Task: estimate the HSE06 hybrid DFT result for Ca1 La2 Pt1 Sr1 [#123].
Answer: minimum optical phonon frequency ω_min at the Γ point (imaginary modes negative) 45.65 1/cm

Q: What does r2SCAN meta-GGA give for Ga1 Os1 Zr1 [#189]?
A: The atomic volume is 16.5 Å³/atom.

Q: What does SevenNet-l3i5 (machine-learned potential) give for Pt3 Sb1 Zn2 [#164]?
A: The minimum optical phonon frequency ω_min at the Γ point (imaginary modes negative) is 64.91 1/cm.

Task: estimate the DFT (PBEsol) result for PbZnHg2S4 [I-42m] (remark: doubtful).
Answer: static ε_r 16.5